Ag at the Σ13 symmetric tilt grain boundary of bcc Mo with boundary plane (510) and tilt axis [001], A = 0.76 nm² per solute
functional: GGA-PBEsol
remark: the same calculation in r2SCAN missed its lab check
segregation energy at the most stable site, relative to a substitutional site in bulk Mo (negative = favorable segregation): -1.11 eV